barium strontium hafnium oxide BaSr2Hf2O7 (I4/mmm), electron carriers | HSE06 with spin–orbit coupling | S (900 K, doping 1e+18 cm⁻³): -591 μV/K | S (900 K, doping 1e+19 cm⁻³): -393 μV/K | S (900 K, doping 1e+20 cm⁻³): -202 μV/K | S (900 K, doping 1e+21 cm⁻³): -71 μV/K
copper mercury gallium sulfide CuHg2GaS4 (I-4) | r2SCAN | root-mean-square displacement of Cu along one axis at 298 K: 0.131 Å | root-mean-square displacement of Hg along one axis at 298 K: 0.155 Å | root-mean-square displacement of Ga along one axis at 298 K: 0.099 Å | root-mean-square displacement of S along one axis at 298 K: 0.106 Å
barium strontium palladium fluoride BaSrPdF6 (Aea2) | r2SCAN (remark: signs depend on the cell's orientation) | piezoelectric charge coefficient d15: -4.2 pC/N | piezoelectric charge coefficient d24: -3.9 pC/N | piezoelectric charge coefficient d31: 0.4 pC/N | piezoelectric charge coefficient d32: 0.4 pC/N | piezoelectric charge coefficient d33: -0.4 pC/N
magnesium zinc oxide Mg5ZnO6 (C2/m), XPS Mg 2p signal, reference: magnesium, in space group 194 | r2SCAN | EB measured from E_VBM: 48.08 eV | shift in binding energy: -1.42 eV | initial-state component of the XPS chemical shift: -3.69 eV | final-state part of the XPS binding energy shift: 2.27 eV
CaAg2O4 (I41/a), at 300 K | r2SCAN | phonon frequency below which 50% of the heat is carried for a grain size of 100 nm: 83 cm⁻¹ | phonon frequency below which 90% of the heat is carried for a grain size of 100 nm: 195 cm⁻¹
Au1 C1 N1 (P6mm) | r2SCAN and r2SCAN+rVV10 (remark: signs depend on the cell's orientation) | ionic Pockels coefficient r51: -0.48 pm/V | ionic Pockels coefficient r13: 0.09 pm/V | ionic Pockels coefficient r33: 0.58 pm/V
La2ThS5 (Pnma), at 600 K | r2SCAN | lattice thermal conductivity κL of an individual 100 nm crystallite along the a axis: 0.94 W m⁻¹ K⁻¹ | b-axis lattice thermal conductivity of a single 100 nm grain: 1.2 W m⁻¹ K⁻¹ | lattice thermal conductivity along the c axis within a single 100 nm grain: 1.1 W m⁻¹ K⁻¹
alpha-GaO(OH), for T = 300 K | r2SCAN | upper cut-off frequency enclosing 50% of the integrated spectral thermal conductivity κ(ω): 88 cm⁻¹ | upper cut-off frequency enclosing 90% of the integrated spectral thermal conductivity κ(ω): 251 cm⁻¹